surface reaction cyclo[C(C)CCHCHCHCH](a) → CCHCHCHCHCC(a) on the Mo(110) facet by RPBE//rev-vdW-DF2 (remark: not checked against measurements) -> ΔEr (each adsorbed species calculated separately) -0.73 eV
conversion of adsorbed CH2C(C)C(CH)CH2 and adsorbed oxygen into adsorbed CH2C(C)C(C)CH2 and adsorbed OH on Ru(10-15) by RPBE//rev-vdW-DF2 (remark: not checked against measurements) -> ΔEr (each adsorbed species calculated separately) -0.05 eV